Calculated properties

formula; system; theory; remark; lower bound on the magnitude of the TS imaginary frequency [cm⁻¹]
α-SiO2 (quartz) (10-10) with 7.6 vicinal Si–OH per nm²; etch step (*O)3SiF + HF(g) + HF(g) → (*O)2SiF2 + *OH + HF(g) (HF breaking the Si-O back bond, with a second HF as the proton's relay), 1.31 nm² cell; r2SCAN+rVV10; the reference surface relaxed to a lower form; 492